Computed values

niobium interstitial in amorphous TiSi, relaxed from the largest voids, site-averaged | r²SCAN (remark: this method missed its lab check; a learned potential made the glass; single hops understate the barrier to diffusion) | energy barrier of the most facile single hop: 1.38 eV | saddle-point solution energy of the lowest-barrier hop vs. bulk Nb: 1.30 eV
tungsten interstitial in amorphous W₅₀Si₂₀N₃₀, relaxed from the largest voids, site-averaged | PBEsol on r2SCAN geometries (remark: the same calculation in r2SCAN missed its lab check; a learned potential made the glass; other atoms move most in some hops; single hops understate the barrier to diffusion) | energy barrier of the most facile single hop: 1.76 eV